First-principles data

LDA gives Al3TiRh4 [P4/mmm] (remark: doubtful: it includes the strain energy of another functional's geometry) a formation energy of -1.04 eV atom⁻¹.
r2SCAN predicts that Nb5Ru3 [P4/mmm] has a formation energy of -0.21 eV atom⁻¹.
PET-OMat-S (machine-learned potential) gives In6PAs3Sb2 [P3m1] a formation energy of -0.16 eV atom⁻¹.
SCAN predicts that BaIrBr6 [R-3m] (remark: doubtful: it includes the strain energy of another functional's geometry) has a formation energy of -1.20 eV atom⁻¹.
SevenNet-0 (machine-learned potential) gives SrTeF6 [Fm-3m] a formation energy of -2.72 eV atom⁻¹.
LDA gives La2PdPtIn2Ga4 [C222] (remark: doubtful: it includes the strain energy of another functional's geometry) a formation energy of -0.68 eV atom⁻¹.
When Ag0.5Au0.5 (alloy, Fm-3m) is measured, the formation enthalpy is -0.95 kcal/mol (solid solution). RPA@r2SCAN gives AuAg [Pmma] (remark: doubtful: it includes the strain energy of another functional's geometry) a formation energy of -0.05 eV atom⁻¹.
PBEsol gives CaLaYAg [P4mm] a formation energy of -0.12 eV atom⁻¹.
HSE06 predicts that Ta2Nb3CN4 [P-6m2] (remark: doubtful: it includes the strain energy of another functional's geometry) has a formation energy of -1.10 eV atom⁻¹.
WC gives MgRh2NiC [P4/mmm] a formation energy of -0.25 eV atom⁻¹.
N12 gives Rh4PtAl5 [P4/mmm] a formation energy of -1.04 eV atom⁻¹.
HSE06 gives CdBe2STe2 [C222] a formation energy of -0.32 eV atom⁻¹.
rVV10 gives Hf5Ta3V4 [I4mm] (remark: doubtful: it includes the strain energy of another functional's geometry) a formation energy of 0.12 eV atom⁻¹.
r2SCAN predicts that PbMoF6 [R-3] (remark: doubtful: the cell isn't fully relaxed) has a formation energy of -2.64 eV atom⁻¹.
In the lab, NaBO2 (R-3c) shows a formation enthalpy of -975.7 kJ/mol (298 K). rSCAN predicts that sodium metaborate [I-42d] (remark: doubtful: it includes the strain energy of another functional's geometry) has a formation energy of -2.42 eV atom⁻¹.
MS0 predicts that K2NaH2F [Cmcm] has a formation energy of -1.10 eV atom⁻¹.
HSE06 gives BaPtSi3 [I4mm] a formation energy of -0.66 eV atom⁻¹.
PET-OMat-S (machine-learned potential) gives La2SnSi3Sb2 [Fmmm] a formation energy of -0.31 eV atom⁻¹.
LDA gives LaY2Cu [P4/mmm] (remark: doubtful: it relaxed to a cell whose proportions differ from the given one's by over 8%) a formation energy of -0.09 eV atom⁻¹.
optB88-vdW gives Ca2Ni3Sn [R-3m] (remark: doubtful: it includes the strain energy of another functional's geometry) a formation energy of -0.37 eV atom⁻¹.
r2SCAN+D3(BJ) predicts that Ba2LaSbO6 [Fm-3m] has a formation energy of -2.91 eV atom⁻¹.
r2SCAN gives Zn4SSe2Te [R3m] a formation energy of -0.47 eV atom⁻¹.
LDA predicts that KMg4SbBi2 [P4/mmm] has a formation energy of -0.41 eV atom⁻¹.
r2SCAN predicts that chalcopyrite BeSiAs2 has a formation energy of -0.30 eV atom⁻¹.
PBEsol predicts that In5As2P3 [R3m] has a formation energy of -0.19 eV atom⁻¹.
r2SCAN+SOC predicts that Na2InAlSe4 [I-4] has a formation energy of -1.12 eV atom⁻¹.
MACE-MPA-0 (machine-learned potential) predicts that MgZnO2 [P3m1] has a formation energy of -2.17 eV atom⁻¹.
PBEsol gives LaRu2Ga2C [P4/mmm] a formation energy of -0.45 eV atom⁻¹.
PET-OMat-S (machine-learned potential) predicts that Sn2In2Te5 [Cm] has a formation energy of -0.25 eV atom⁻¹.
MACE-MPA-0 (machine-learned potential) gives Ta4Pd5Pt [Cmmm] a formation energy of -0.40 eV atom⁻¹.
PET-OMAD-S (machine-learned potential) predicts that Mg2LaSi2 [P4/mmm] has a formation energy of -0.47 eV atom⁻¹.
PBEsol predicts that defect chalcopyrite CdGa2Te4 [I-4] has a formation energy of -0.33 eV atom⁻¹.